Computed values

PbSnSSe [P2/m, #10], point defect V_Pb× (next to 4 S and 2 Se), 32-atom cell, from the pure elements by rMS-RPBEl (remark: doubtful: it includes the strain energy of another functional's geometry) => formation energy 0.82 eV
NbRu₂Cu [P4/mmm, #123], point defect V_Ru×, 32-atom cell, from the pure elements by hybrid DFT (HSE06) (remark: doubtful: it includes the strain energy of another functional's geometry) => formation energy 1.74 eV
Zr₂MoRh [Fm3̄m, #225], point defect Mo_Zr×, 32-atom cell, from the pure elements by DFT (PBEsol) => formation energy 0.61 eV
Sc₄SiAsS₂ [P2/m, #10], point defect V_As×, 32-atom cell, from the pure elements by DFT-LDA (remark: doubtful: it includes the strain energy of another functional's geometry) => formation energy 3.58 eV
Y₂HfN₃ [I4/mmm, #139], point defect Hf_Y×, 30-atom cell, from the pure elements by MS-PBEl (remark: doubtful: it includes the strain energy of another functional's geometry) => formation energy 0.04 eV
BaRuSbO₆ [P312, #149], point defect Hᵢ×, 27-atom cell, from the pure elements by DFT (r2SCAN) => formation energy -0.51 eV
CdZn₃S₃Se [P3m1, #156], point defect V_Se×, 32-atom cell, from the pure elements by MACE-MPA-0 (machine-learned potential) => formation energy 1.51 eV
Cs2SrCdCl6 [Fm-3m], neutral Cl vacancy, 30-atom cell, from the pure elements by DFT (r2SCAN) => formation energy 4.05 eV
Fe₄Co₃Ni₃ [Pm, #6], point defect V_Co× (next to 4 Co, 2 Fe and 6 Ni), 40-atom cell, from the pure elements by DFT (PBEsol) (remark: doubtful) => formation energy 1.86 eV
ZrZn₃ [P6₃/mmc, #194], point defect Zn_Zr×, 24-atom cell, Zn-rich by r2SCAN+SOC => formation energy 0.94 eV
Sn₃Ge₅Se₅Te₃ [Pm, #6], point defect V_Ge× (site 2 of 5), 32-atom cell, from the pure elements by DFT-LDA (remark: doubtful: it includes the strain energy of another functional's geometry) => formation energy 0.80 eV
RhBi₄ [C2/m, #12], point defect Nᵢ×, 30-atom cell, Rh-rich by DFT (r2SCAN) => formation energy 2.05 eV
In₃AlP₃Sb [Cm, #8], point defect P_Al×, 32-atom cell, from the pure elements by r2SCAN+rVV10 => formation energy 2.51 eV
Hf4MoC3N2 [R-3m], neutral Hf vacancy (site 1 of 2), 30-atom cell, from the pure elements by hybrid DFT (HSE06) (remark: doubtful: it includes the strain energy of another functional's geometry) => formation energy 5.50 eV
ScRhCuSi2 [I-4m2], neutral Cu-on-Rh antisite, 25-atom cell, from the pure elements by vdW-DF-C09 (remark: doubtful: it includes the strain energy of another functional's geometry) => formation energy 1.00 eV
In₄AsSb₃ [Pm, #6], point defect Sb_In× (site 1 of 4), 32-atom cell, from the pure elements by hybrid DFT (HSE06) (remark: doubtful: it includes the strain energy of another functional's geometry) => formation energy 1.81 eV
RuCu₃Al₈ [Pm3̄m, #221], point defect V_Al×, 24-atom cell, from the pure elements by DFT (PBEsol) => formation energy 2.33 eV
Sn₂Ge₅Se₂Te₅ [Cm, #8], point defect V_Te× (site 1 of 5), 42-atom cell, from the pure elements by rev-vdW-DF2 (remark: doubtful: it includes the strain energy of another functional's geometry) => formation energy 2.56 eV
Pt₃S₂Se₂Te₂ [P3m1, #156], point defect Te_Pt× (next to 3 S and 3 Se), 36-atom cell, from the pure elements by DFT (r2SCAN) (remark: doubtful: it includes the strain energy of another functional's geometry) => formation energy 1.94 eV
La₁₄InSn [P4/mmm, #123], point defect V_La× (site 5 of 5), 32-atom cell, from the pure elements by DFT (r2SCAN) => formation energy 1.16 eV
Ca3Mg3In2 [P-62m], neutral Mg-on-In antisite, 24-atom cell, from the pure elements by PET-OMAD-S (machine-learned potential) => formation energy 0.91 eV
Sr₄SnO₆ [R3̄c, #167], point defect V_Sr× (6-fold site), 44-atom cell, from the pure elements by r2SCAN+rVV10 (remark: doubtful: it includes the strain energy of another functional's geometry) => formation energy 8.02 eV
Sr2Pd4AuGa3 [P-4m2], neutral Pd vacancy (site 1 of 3), 30-atom cell, from the pure elements by hybrid DFT (HSE06) (remark: doubtful: it includes the strain energy of another functional's geometry) => formation energy 1.58 eV
Ba₄N₂HBr [R3̄m, #166], point defect V_Ba× (3-fold site), 32-atom cell, from the pure elements by SCAN+rVV10 (remark: doubtful: it includes the strain energy of another functional's geometry) => formation energy 3.94 eV